AgNbF6 (Fm-3m, no. 225)
functional: DFT-r2SCAN
magnetic moment: 0.00 μB per atom

BaB8 (Im-3m, no. 229)
functional: DFT-r2SCAN
magnetic moment: 0.00 μB per atom

Mg4In14Sb17 (Cm, no. 8)
functional: r2SCAN+rVV10
magnetic moment: 0.00 μB per atom

CrRhP (P-62m, no. 189)
functional: DFT-r2SCAN
magnetic moment: 0.00 μB per atom

RbCd2MnO4(OH)4 (P-1, no. 2)
functional: DFT-r2SCAN
magnetic moment: 0.00 μB per atom

Cu2TiO4 (C2/c, no. 15)
functional: r2SCAN+U+rVV10
magnetic moment: 0.00 μB per atom

Nb6Mn6BeSi4C (P-62m, no. 189)
functional: DFT-r2SCAN
remark: the magnetic order is undecided
magnetic moment: 0.00 μB per atom

Mn7Rh8P (Pm-3m, no. 221)
functional: r2SCAN+rVV10
magnetic moment: 1.93 μB per atom